Formula	Space group	System	Theory	Remark	Surface energy per unit area [J/m^2]	measured
Cd5SeTe4(010) surface	R3m, No. 160	4.6 Å film	SevenNet-0 (machine-learned potential)	-	0.13	-
hexagonal close-packed aluminum(10-10) surface	-	7.4 Å film	MS2	doubtful: it includes the strain energy of another functional's geometry	0.98	Al (Fm-3m): mean surface energy = 0.98 J/m²
alpha-cristobalite silica(100) surface	P41212, No. 92	12.7 Å film	Tersoff (force field)	-	1.98	SiO2 (phase not stated): mean surface energy = 0.2577 J/m² (powder, filler surface in air, sum of dispersion and polar components, gravimetric wetting measurement)
Pb2SSe	P4/mmm	(110) surface, 12.0 Å film	LDA	doubtful: it includes the strain energy of another functional's geometry	0.30	-